DFT results

K2NiO2 in I4/mmm, (110) surface, 11.1 Å film
functional: r2SCAN+rVV10
largest local magnetic moment (spin contribution): 1.329 μB

Sc3Zr3MnSb2 in #189
functional: GGA-PBEsol
remark: doubtful: it relaxed to a cell whose proportions differ from the given one's by over 8%
N(E) within ~0.4 eV of EF: 1.099 states/eV per atom
spin polarization P close to the Fermi level: 2.51 %
Hill-averaged shear modulus GH: 36.71 GPa
VRH-averaged elastic modulus E: 96.84 GPa
elastic constant C11: 148.0 GPa
elastic constant C12: 96.48 GPa